Simulation summary

| Crystal | System | Theory | Remark | Result |
|---|---|---|---|---|
| ZrCu5/F-terminated diamond(111) Schottky contact | - | r²SCAN with HSE06 band edges | this method failed its lab check | n-type SBH 0.29 eV; p-type SBH 5.00 eV |
| GeI2/GaS van der Waals heterostructure | - | r²SCAN+rVV10 with HSE06 band edges | this method failed a lab check: barrier for holes | hole barrier from GaS into GeI2 -0.557 eV |
| BiPd on amorphous HfO2 | - | r²SCAN | a learned potential made the glass; this method failed a lab check: effective work function on HfO₂ | effective gate work function φm,eff 4.416 eV |
| crystalline Ti3Hf on amorphous ZrO2 with 7 O/nm² between them | - | r²SCAN | a learned potential made the glass | electrode work function (WF) after interface cleavage 3.906 eV; work of separation W_sep without relaxation 3.638 J/m^2 |
| P-4m2 Ga2AsP(100) [zincblende (110)] on F-43m ZnSe(110) | - | r²SCAN+rVV10 | - | W_sep 1.51 J/m^2; shortest interfacial contact distance 2.33 Å; dipole at the interface 0.04 eV |
| palmierite-type Ba3P2O8(0001) covered by InSe(0001) [P63/mmc] | - | r²SCAN+rVV10 | - | W_sep 0.22 J/m^2; shortest interfacial contact distance 3.39 Å; interfacial dipole energy 0.41 eV |
| a-Ba0.8Si0.2O1.2 on GaN | - | dielectric-dependent PBE0 | a learned potential made the glass | calculated dielectric film band gap (Eg) 4.909 eV |
| trigonal HfSe2(0001) covered by orthorhombic Cu2GeTe3(101) | - | r²SCAN+rVV10 | - | shortest interfacial contact distance 2.57 Å; interfacial dipole energy -0.36 eV |
| a-P0.7Mg0.3O2.05 on Si | - | r²SCAN | a learned potential made the glass; this method failed its lab check | insulator mass density ρ 2.057 g/cm3; high-frequency dielectric constant of the insulator 2.020 |
| Ge_Si at the C49-TiSi2(010)/Si(001) interface | at a coverage of 0.84 × 10¹⁴ atoms cm⁻² | r²SCAN | the contact is strongly strained; an idealized interface; this method failed its lab check | interfacial segregation energy (Si bulk reference) -0.15 eV; difference in dopant formation energy, interface minus bulk C49-TiSi2 -0.50 eV |
| P63/mmc Zr(10-10) on I222 Ag2BaSnS4(010) | - | r²SCAN+rVV10 | this method failed a lab check: work of separation | W_sep 2.88 J/m^2 |
| crystalline Nb3TaN4 on top of a-ZrO2, with 2 interfacial O atoms per nm² | - | r²SCAN | a learned potential made the glass; this method failed its lab check | effective gate work function φm,eff 4.207 eV |
| a-Ti0.6Si0.4O2 on GaN | - | r²SCAN with hybrid band edges | a learned potential made the glass | valence band offset (hole barrier) 1.468 eV |
| P-6m2 InSe(0001) on C2/m Gd3BiO3(20-1) | - | r²SCAN+rVV10 with HSE06 band edges | 4f levels left out | hole barrier from InSe into Gd3BiO3 -1.10 eV; electron barrier from Gd3BiO3 into InSe -0.62 eV |
| cubic Si(111) on sillenite Bi12GeO20(110) | - | r²SCAN+rVV10 with HSE06 band edges | - | hole barrier from Si into Bi12GeO20 1.71 eV |
| F-43m BP(110) on P42/mnm SnO2(110) | - | r²SCAN+rVV10 with HSE06 band edges | - | hole barrier from BP into SnO2 2.42 eV; electron barrier from SnO2 into BP 1.52 eV |
| sulvanite-type Cu3VSe4(100) covered by tetragonal BaTiO3(100) | - | r²SCAN+rVV10 | - | shortest interfacial contact distance 1.97 Å |
| M-LiTa3O8(110) covered by hexagonal WC(10-10) | - | r²SCAN+rVV10 | this method failed a lab check: work of separation | W_sep 0.62 J/m^2 |
| amorphous La0.7Al0.3O1.5 on InSb | - | dielectric-dependent PBE0 | a learned potential made the glass; this method failed its lab check | calculated dielectric film band gap (Eg) 5.506 eV |
| tetragonal Ba2CaWO6(101) covered by trigonal Ta2C(0001) | - | r²SCAN+rVV10 | this method failed a lab check: work of separation | W_sep 1.24 J/m^2 |
| F-43m GaN(110) on P-43m Cu3VS4(110) | - | r²SCAN+rVV10 with HSE06 band edges | - | hole barrier from GaN into Cu3VS4 -1.05 eV; electron barrier from Cu3VS4 into GaN -0.04 eV |
| P42/mnm V8N(100) on P-3m1 SrMg2N2(10-11) | - | r²SCAN+rVV10 | - | shortest interfacial contact distance 1.82 Å; interfacial dipole energy 3.19 eV |
| Pm-3m FeRh(100) on Pca21 PtGeSe(010) | - | r²SCAN+rVV10 with HSE06 band edges | this method failed a lab check: a barrier's change between two metals on one substrate | n-type SBH 0.34 eV; p-type SBH 0.55 eV |
| ScCo/AlN(000-1) Schottky contact | - | r²SCAN | - | interface energy E_int 1.91 J/m^2 |